Calculated properties

ZrSiS in No. 129, -1.2% biaxial strain in the (001) plane by DFT (PBEsol) → lowest optical phonon at the zone centre (negative if imaginary) 135.6 cm⁻¹
NaBiSe2 in No. 166 by DFT (r2SCAN) → shear modulus (Hill average) 23.76 GPa, Young's modulus (Hill average) 59.08 GPa, elastic constant C11 80.89 GPa, elastic constant C12 22.91 GPa, elastic constant C13 22.62 GPa